Li2CaSiO4 (Pmc2_1) was studied in DD-r2SCANH, where its excess of the least direct gap over the band gap by DD-r2SCANH equals 0.15 eV.
Within DD-r2SCANH with spin-orbit coupling, Cs4Br9Cl3 (R3m) is found to have an excess of the least direct gap over the band gap by DD-r2SCANH of 0.07 eV.
Within DD-r2SCANH with spin-orbit coupling, K2BrCl5 (C2/m) is found to have an excess of the least direct gap over the band gap by DD-r2SCANH of 0.10 eV.
KSbBr4 (Pnna) was studied in DD-r2SCANH with spin-orbit coupling, where its excess of the least direct gap over the band gap by DD-r2SCANH equals 0.05 eV.
scheelite YPO4 was studied in DD-r2SCANH with spin-orbit coupling, where its excess of the least direct gap over the band gap by DD-r2SCANH equals 0.05 eV.
Sr2GaTaO6 (I4/m) was studied in DD-r2SCANH with spin-orbit coupling, where its excess of the least direct gap over the band gap by DD-r2SCANH equals 0.00 eV.
Within DD-r2SCANH with spin-orbit coupling, NbS2ICl (P-1) is found to have an excess of the least direct gap over the band gap by DD-r2SCANH of 0.03 eV.
La2CdO2Se2 (P4_2/nmc) was studied in DD-r2SCANH with spin-orbit coupling, where its excess of the least direct gap over the band gap by DD-r2SCANH equals 0.00 eV.